Simulation summary

| compound | method | remark | lg(k_des/s⁻¹) at T = 200 °C | lg(k_des/s⁻¹) at T = 300 °C | lg(k_des/s⁻¹) at T = 400 °C |
|---|---|---|---|---|---|
| Al(CH3)2F on Al/Ru-terminated RuAl(110) | detailed balance with unit sticking on rev-vdW-DF2 | this method missed its lab check on binding energies; some starts fell apart, so it may be short-lived | -0.6 | 2.6 | 4.8 |